First-principles data

HSE06 on r2SCAN geometries predicts that an O atom (bonded to 3 In; 3.65 Å from the defect) at an O vacancy (charge +2; the missing O was bonded to 3 In; nearest metals In at 2.4 Å, In at 2.6 Å, In at 2.9 Å, Zn at 3.1 Å and In at 4.0 Å) in InGaZnO4 in a low-density amorphous state at 4.75 g/cm³ (remark: such values missed their lab check; a learned potential made the glass; the sign means little, as η is near 1) has a C_Q(¹⁷O) of 4.35 MHz.